Computed values

r²SCAN run on ordered inverse spinel SnZn2O4 (P4122, no. 91), cerium substitutional on tin finished: Bader charge of the Ce atom (defect charge 0) = 2.33 e